Simulation summary

At the DFT-r2SCAN level, Eu1 K4 O9 Si3 in Ama2, orthorhombic shows an energy separation between the spin-up and spin-down valence band maxima of 4.79 eV and a spin splitting between the conduction band edges of 0.09 eV.
At the DFT-r2SCAN level, Ca3 Mg1 O1 in Pm-3m, cubic shows an optical reflectivity R at 450 nm of 50 %, an optical reflectivity R at 550 nm of 38 %, an optical reflectivity R at 633 nm of 38 % and an optical reflectivity R at 650 nm of 37 %.
According to r2SCAN+U+rVV10, Cl6 K3 V1 in P21/c, monoclinic has a V_zz at the V nucleus of 7.46 ×10²¹ V/m², an EFG asymmetry parameter η at the V site of 0.17, a V quadrupolar coupling constant C_Q (absolute value) of 9.38 MHz and a highest V NQR frequency of 2.00 MHz.
At the r2SCAN+SOC level, Al2 Co1 Ni1 Rh2 Ti2 in P-4m2, tetragonal shows a MCA constant of 0.056 MJ/m³ and a MAE of 0.037 meV per magnetic atom.
According to DFT-HSE06, Cl6 Cs1 Na1 V1 in C2, monoclinic has a computed band gap E_g of 2.46 eV.
According to r2SCAN+rVV10, C13H11Cl2NO4 in P-1, triclinic has an effective electron mass in the a direction of 10 m_e.
At the DFT-r2SCAN level, Mo1 Ti3 Zn2 in P4/mmm, tetragonal shows an interband imaginary permittivity ε″ at 3 eV of 15 and an interband imaginary permittivity ε″ at 5 eV of 8.4.
At the DFT-r2SCAN level, Cu1 Pd2 Sc4 Zn1 in R-3m, rhombohedral shows a real part of the relative permittivity at 633 nm of -3.8 and an absorptive part ε_2 of the complex permittivity for 633 nm light of 6.1.